Simulation summary

Cu2Al2Se2TeS (P1)
functional: PBEsol
bulk modulus: 72 GPa

Cd4 Hg2 S1 Se1 Te4 (C222, no. 21)
functional: Stillinger-Weber (force field)
bulk modulus: 47 GPa